Simulation summary

wurtzite beryllium oxide (space group P63mc), migration of the gallium interstitial, path: the lowest for long-range travel within one plane, charge +1 / hybrid DFT (HSE06) (remark: a rival form or path lies close; not checked against measurements) / lowest principal value of the saddle's elastic dipole less the ground state's orientation average (positive if it expands the crystal): -3.9 eV / middle principal value of the saddle's elastic dipole less the ground state's orientation average (positive if it expands the crystal): 1.8 eV / highest principal value of the saddle's elastic dipole less the ground state's orientation average (positive if it expands the crystal): 15.1 eV
cubic Sc2O3 (space group Ia-3), He migration by the interstitial mechanism, path: the lowest for long-range travel, charge 0 / DFT (r2SCAN) (remark: not checked against measurements) / lowest principal value of the saddle's elastic dipole less the ground state's orientation average (positive if it expands the crystal): -0.5 eV / middle principal value of the saddle's elastic dipole less the ground state's orientation average (positive if it expands the crystal): 2.0 eV / highest principal value of the saddle's elastic dipole less the ground state's orientation average (positive if it expands the crystal): 6.2 eV
theta-tantalum nitride (space group P-6m2), diffusion of the Co(Ta)-v(Ta) complex, path: the lowest for long-range travel within one plane / RPBE (remark: a rival form or path lies close; not checked against measurements) / lowest principal value of the saddle's elastic dipole less the ground state's orientation average (positive if it expands the crystal): 1.3 eV / middle principal value of the saddle's elastic dipole less the ground state's orientation average (positive if it expands the crystal): 4.1 eV / highest principal value of the saddle's elastic dipole less the ground state's orientation average (positive if it expands the crystal): 16.6 eV
cubic boron arsenide, diffusion of the La(B)-v(B) complex, path: the lowest for long-range travel, charge -3 / hybrid DFT (HSE06) (remark: not checked against measurements) / lowest principal value of the saddle's elastic dipole less the ground state's orientation average (positive if it expands the crystal): -5.4 eV / middle principal value of the saddle's elastic dipole less the ground state's orientation average (positive if it expands the crystal): -2.9 eV / highest principal value of the saddle's elastic dipole less the ground state's orientation average (positive if it expands the crystal): 2.9 eV
alpha-titanium (space group P63/mmc), diffusion of the Ta(Ti)-v(Ti) complex, path: the lowest for long-range travel / DFT (PBEsol) (remark: a rival form or path lies close; this method missed its lab check) / lowest principal value of the saddle's elastic dipole less the ground state's orientation average (positive if it expands the crystal): -5.8 eV / middle principal value of the saddle's elastic dipole less the ground state's orientation average (positive if it expands the crystal): -4.6 eV / highest principal value of the saddle's elastic dipole less the ground state's orientation average (positive if it expands the crystal): 3.7 eV
Al (space group Fm-3m), Au migration by the vacancy mechanism, path: the lowest for long-range travel, on Al's site, paired with a vacancy of Al / DFT (PBEsol) (remark: a rival form or path lies close; this method missed its lab check) / lowest principal value of the saddle's elastic dipole less the ground state's orientation average (positive if it expands the crystal): -0.2 eV / middle principal value of the saddle's elastic dipole less the ground state's orientation average (positive if it expands the crystal): 1.3 eV / highest principal value of the saddle's elastic dipole less the ground state's orientation average (positive if it expands the crystal): 4.6 eV
zinc-blende AlAs (space group F-43m), Ga migration by the interstitial mechanism, path: the lowest for long-range travel, charge +1 / DFT (r2SCAN) (remark: not checked against measurements) / lowest principal value of the saddle's elastic dipole less the ground state's orientation average (positive if it expands the crystal): -3.6 eV / middle principal value of the saddle's elastic dipole less the ground state's orientation average (positive if it expands the crystal): 0.5 eV / highest principal value of the saddle's elastic dipole less the ground state's orientation average (positive if it expands the crystal): 15.1 eV
hexagonal La2O3 (space group P-3m1), Br migration by the interstitial mechanism, path: the lowest for long-range travel within one plane, charge -1 / hybrid DFT (HSE06) (remark: not checked against measurements) / lowest principal value of the saddle's elastic dipole less the ground state's orientation average (positive if it expands the crystal): -10.3 eV / middle principal value of the saddle's elastic dipole less the ground state's orientation average (positive if it expands the crystal): -0.3 eV / highest principal value of the saddle's elastic dipole less the ground state's orientation average (positive if it expands the crystal): 9.3 eV
α-cobalt, diffusion of the Pd(Co)-v(Co) complex, path: the lowest for long-range travel / RPBE (remark: a rival form or path lies close; this method missed its lab check) / lowest principal value of the saddle's elastic dipole less the ground state's orientation average (positive if it expands the crystal): -2.1 eV / middle principal value of the saddle's elastic dipole less the ground state's orientation average (positive if it expands the crystal): 2.6 eV / highest principal value of the saddle's elastic dipole less the ground state's orientation average (positive if it expands the crystal): 5.9 eV
zircon-type ZrSiO4, migration of the nitrogen interstitial, path: the lowest for long-range travel, charge +3 / hybrid DFT (HSE06) (remark: not checked against measurements) / lowest principal value of the saddle's elastic dipole less the ground state's orientation average (positive if it expands the crystal): -1.3 eV / middle principal value of the saddle's elastic dipole less the ground state's orientation average (positive if it expands the crystal): 4.7 eV / highest principal value of the saddle's elastic dipole less the ground state's orientation average (positive if it expands the crystal): 8.5 eV
hexagonal germanium dioxide, migration of the tin interstitial, path: the lowest for long-range travel along one line, charge +2 / DFT (r2SCAN) (remark: not checked against measurements) / lowest principal value of the saddle's elastic dipole less the ground state's orientation average (positive if it expands the crystal): -6.8 eV / middle principal value of the saddle's elastic dipole less the ground state's orientation average (positive if it expands the crystal): 0.4 eV / highest principal value of the saddle's elastic dipole less the ground state's orientation average (positive if it expands the crystal): 5.5 eV
BN (space group F-43m), Sn migration by the interstitial mechanism, path: the lowest for long-range travel, charge +2 / DFT (r2SCAN) (remark: a rival form or path lies close; not checked against measurements) / lowest principal value of the saddle's elastic dipole less the ground state's orientation average (positive if it expands the crystal): -37.1 eV / middle principal value of the saddle's elastic dipole less the ground state's orientation average (positive if it expands the crystal): 5.8 eV / highest principal value of the saddle's elastic dipole less the ground state's orientation average (positive if it expands the crystal): 42.6 eV